Formula & System & Method & Remark & Energy of the +1/0 transition level relative to the valence-band edge of InAs [eV] \\
\hline
an In vacancy near the interface of HfO2 on In-terminated InAs(001) & 3.5 Å into the InAs from interface 2, the lower cation-terminated (001) face of InAs against HfO2, at a site bonded to 4 As & DFT (r2SCAN) & one site in one model; one charge is only metastable; the defect moves or rebonds away from this site; the same calculation in HSE06 missed its lab check & 0.76 \\